Calculated properties

Compound & Space group & Functional & Result \\
\hline
AgBiP2S6 & P-1, No. 2 & r2SCAN+rVV10 shifted to the HSE06 gap & refractive index at long wavelengths 2.77; electronic permittivity 7.68; refractive index at 589 nm 3.04; birefringence at long wavelengths 0.156; birefringence at 589 nm 0.198; onset of direct absorption at 1 per μm 2.55 eV \\
CuGe2Zr & P4/nmm, No. 129 & DFT-r2SCAN & states at the Fermi level per eV per atom of its element (Zr 4d) 0.80; states at the Fermi level per eV per atom of its element (Cu 3d) 0.14; states at the Fermi level per eV per atom of its element (Ge 4s) 0.019; states at the Fermi level per eV per atom of its element (Ge 4p) 0.26 \\
AgGa7Sr2 & P-4m2, No. 115 & DFT-r2SCAN & unscreened plasma energy of free electrons 4.65 eV; least unscreened plasma energy over polarisations 3.11 eV; lowest plasmon 12.77 eV; sunlight absorbed by an opaque piece 39 %; daylight through a 10 nm film 17 %; width of hyperbolic range 0.00 eV \\
W2Mn3Si & P63/mmc & DFT-r2SCAN & energy of formation -0.14 eV per atom \\